Simulation summary

With AM05, we obtain for tetragonal ordered MgIn0.75Ga0.25 in P4/mmm a volume of 21.8 Å³ per atom.
Calculations on orthorhombic Ru6Cd5P in Immm (at 5 gigapascals) with BEEF-vdW yield a density of states within about 0.4 eV of the Fermi level of 1.028 states/eV per atom, a spin polarisation near the Fermi level of -5.18 % and a largest spin moment on one atom of 0.722 μB.
Calculations on triclinic Sc2Si4O11 in P-1 with HSE06+D3(BJ) yield a calculated smallest direct gap of 5.996 eV.
Calculations on tetragonal Y4Pt4GaSn in P4/mbm with r2SCAN yield a volume of 21.6 Å³ per atom.
Calculations on rhombohedral CdSnCl6 in R-3 with r2SCAN yield a volume of 25.0 Å³ per atom.
Calculations on hexagonal BaFe4O7 in P6_3/m (+1.5% uniaxial strain parallel to [1-100]) with rigid-ion Morse (force field) (remark: not the ground state) yield an energy relative to the unstrained cell of 1.233 meV/atom and a uniaxial stress, positive in tension of 2.038 GPa.
Calculations on rhombohedral Sn4SO7 in R3 with MACE-MPA-0 (machine-learned potential) yield a shear modulus (Hill average) of 57.56 GPa, a Young's modulus (Hill average) of 152.8 GPa, an elastic constant C11 of 220.0 GPa, an elastic constant C12 of 105.4 GPa, an elastic constant C13 of 117.4 GPa and an elastic constant C33 of 204.4 GPa.
With PBEsol, we obtain for trigonal In2B2P3As in P3m1 (remark: doubtful: it relaxed to a cell whose proportions differ from the given one's by over 8%) an energy of formation of 0.02 eV per atom.
Calculations on half-Heusler YNiBi (-2% biaxial strain parallel to (001)) with optB88-vdW (remark: without LO-TO splitting) yield a top optical phonon of 188 cm⁻¹.
With PET-OMat-S (machine-learned potential), we obtain for Ge2SnSSe2 in Imm2 an energy of formation of -0.27 eV per atom.
With HSE06, we obtain for hexagonal NbAu2 in P6/mmm a density of states within about 0.2 eV of the Fermi level of 0.207 states/eV per atom and a mean Fermi velocity of 8.692 10⁵ m/s.
With PBEsol, we obtain for monoclinic WMo10 in C2/m (remark: without LO-TO splitting) a top optical phonon of 264 cm⁻¹.